Calculated properties

AgSb5Sn4 in I4/mmm, (110) facet, 12.0 Å thick film | LDA | work function 4.8 eV
AlCo8 in I4/mmm, (110) facet, 10.5 Å thick film | HSE06 | work function 4.1 eV
Co3IrNb2 in P6_3/mmc, (10-10) facet, 8.2 Å thick film | SG4 | work function 4.1 eV
Pt8Zr in I4/mmm, (110) facet, 11.9 Å thick film | vdW-DF3-opt1 | work function 5.6 eV
BaIrRhSn2 in I-4m2, (100) facet, 8.9 Å thick film | PBEsol | work function 3.8 eV
AgCuLaY, (110)-oriented film, ~8 Å thick | HSE12s | work function 3.1 eV
CrF6InSn in P3, 2D slab, 2 monolayers | rev-vdW-DF2 (remark: doubtful) | work function 7.4 eV
MgRh2Zn2 in P4/mbm, (100) surface, 10.3 Å film | LDA | work function 4.7 eV